DFT results

With DFT (PBEsol), we obtain for Ba₄S₃Si₂Te₅ [P1] a mixing energy relative to Ba₂SiS₄ and Ba₂SiTe₄ in the Ama2 structure of -15.22 meV atom⁻¹.
Calculations on Ba₂S₃SiTe [Cc] with SCAN (remark: doubtful: it includes the strain energy of another functional's geometry) yield a mixing energy relative to Ba₂SiS₄ and Ba₂SiTe₄ in the Ama2 structure of -11.47 meV atom⁻¹.